Calculated properties

- NbIBr3 (Immm): r2SCAN+rVV10 enthalpy of formation -0.94 eV/atom
- CaAgBiCl6 (P-31c): r2SCAN+rVV10 cell volume per atom 26.9 Å^3/atom
- RbGaBP2O8(OH) (P21/c): r2SCAN with spin–orbit coupling SOC-induced valence-band spin splitting 0.00 meV, spin-splitting parameter α of the valence band 0.00 eV Å, SOC-induced conduction-band spin splitting 0.00 meV, spin-splitting coefficient α for conduction electrons 0.00 eV Å
- Ce2Zn17 (P63/mmc): DFT (r2SCAN) N(EF) 0.34 per eV per atom
- K2Cd2O3 (P21/c): DFT (r2SCAN) average QTAIM atomic volume of K 20.0 Å^3, average QTAIM atomic volume of Cd 18.5 Å^3, average QTAIM atomic volume of O 16.8 Å^3
- Y3Mg2CrS8 (R-3m): DFT (r2SCAN) energy above the hull (EAH) 60 meV atom⁻¹, cohesive energy per atom 4.97 eV/atom, crystallographic density Dx 3.19 g/cm3
- CaRh2P2 (I4/mmm): DFT (r2SCAN) energy width ΔE of the hyperbolic window 0.00 eV, interband ε2 averaged over 800–2500 nm 29
- La2RuRh4B4 (Fmmm): DFT (r2SCAN) mean Bader charge on lanthanum atoms 1.55 e, mean Bader charge on ruthenium atoms -0.46 e, mean Bader charge on rhodium atoms -0.46 e, mean Bader charge on boron atoms -0.20 e
- MnFeSi2 (P4/mmm): DFT (r2SCAN) net spin moment 0.17 μB/atom
- Y2CuSi (P21/m): DFT (r2SCAN) plasma energy ħω_p 2.15 eV, square root of the mean-square Fermi velocity 2.77 ×10⁵ m/s, resistivity–mean free path product (ρλ) 32.5 ×10⁻¹⁶ Ω m², minimum unscreened plasma frequency 1.95 eV, highest plasma frequency ωp in any direction 2.31 eV, ρλ along the most favorable axis 28.5 ×10⁻¹⁶ Ω m²
- ZrPt6Cu5 (Cmmm): DFT (r2SCAN) average QTAIM atomic volume of Zr 11.3 Å^3, average QTAIM atomic volume of Pt 17.7 Å^3, average QTAIM atomic volume of Cu 10.6 Å^3
- ZrIr6Al5 (Cmmm): DFT (r2SCAN) lightness (L*) 74, CIELAB a* (+ red, − green) 3, yellowness (b*) 4, chroma C* 5